{"formula": "MoAl₁₂", "sg": "Im3̄", "case": "Nb-for-Mo substitution, sublattice concentration 1/4", "xc": "HSE06 hybrid DFT", "remark": "doubtful", "substitution energy [eV]": 0.45}